Calculated properties

r2SCAN meta-GGA run on In2Al3PAs4 in Cm, (010) surface, 4.1 Å film finished: electron affinity = 3.5 eV